DFT results

TlPbCuSiO₄ in P2₁, No. 4; hybrid DFT (HSE06); lattice thermal conductivity along a at 300 K by the Boltzmann equation in HSE06 0.49 W/(m K); lattice thermal conductivity along b at 300 K by the Boltzmann equation in HSE06 0.52 W/(m K); lattice thermal conductivity along c at 300 K by the Boltzmann equation in HSE06 0.35 W/(m K); free path beyond which half of the heat is carried at 300 K by the Boltzmann equation in HSE06 8.1 nm; mean lattice thermal conductivity with one isotope of each element at 300 K by the Boltzmann equation in HSE06 0.47 W/(m K); share of the heat-carrying phonons' scattering that is by four-phonon collisions at 300 K by the Boltzmann equation in HSE06 28.8 %
Be2Si in Fm-3m; DFT (r2SCAN); formation energy 0.25 eV per atom
cubic germanium monotelluride in Fm3̄m, No. 225; HSEsol, of the electrons alone, at long wavelengths; birefringence 0.000; refractive index 8.647; vs experimental value: GeTe (distorted rock-salt, R3m): refractive index = 6 (electronic part, low-frequency (long-wavelength) limit)
Li2CuSb in P63/mmc; Boltzmann equation in r²SCAN (remark: without scattering by electrons; metallic, and in good metals electrons carry most of the heat; the lattice part leaves out scattering by electrons, so may be too high); ratio of the best direction's lattice thermal conductivity to the worst's at 300 K by the Boltzmann equation in r2SCAN 2.07; lattice thermal conductivity in its worst direction at 300 K by the Boltzmann equation in r2SCAN 2.63 W/(m K); mean lattice thermal conductivity at 300 K by the Boltzmann equation in r2SCAN 4.51 W/(m K)
Zn3HfTi2N6 in P3m1; DFT-PBEsol; magnetic moment 0.00 μB per atom
CsScBr₄ in Pnma, No. 62; hybrid DFT (HSE06); volume 44.2 Å³ per atom
LiCuFeSnS4 in I-4; Meep, on r²SCAN with the gap of HSE06; wire-grid extinction ratio at 193 nm 37.7 dB; wire-grid transmittance at 193 nm 24 %
ThW6Te8 in R-3; r²SCAN+rVV10; magnetic moment 0.00 μB per atom
WMoSeS₃ in P3m1, No. 156, (101̄6) surface plane; r²SCAN+rVV10 (remark: may be polar); surface energy 1.31 J/m²
Mg₃InB₄ in P6̄m2, No. 187, spin-orbit: if heavy; linear response in r²SCAN; electron-phonon coupling λ 0.39
YGeAsO₆ in P3̄1c, No. 163; DD-r²SCANH with spin-orbit coupling; excess of the least direct gap over the band gap by DD-r2SCANH 0.14 eV
strontium hafnium oxide in Pnma, No. 62, temperature: 300; Boltzmann equation in PET-MAD, on a structure that the potential relaxed and DFT didn't; share of the lattice thermal conductivity that is tunnelling between modes at 300 K by the Boltzmann equation in a learned potential 13.93 %; share of the heat-carrying phonons' scattering that is by four-phonon collisions at 300 K by the Boltzmann equation in a learned potential 8.7 %; free path beyond which half of the heat is carried at 300 K by the Boltzmann equation in a learned potential 9.0 nm; lattice thermal conductivity along a at 300 K by the Boltzmann equation in a learned potential 3.98 W/(m K); lattice thermal conductivity along b at 300 K by the Boltzmann equation in a learned potential 4.77 W/(m K); lattice thermal conductivity along c at 300 K by the Boltzmann equation in a learned potential 4.14 W/(m K); vs experimental value: thermal conductivity = 4.54 W/(m K) (orthorhombic perovskite, ceramic, 298 K, 91% dense, laser flash), thermal conductivity = 5.2 W/(m K) (orthorhombic perovskite, ceramic, 298 K, corrected to 100% density)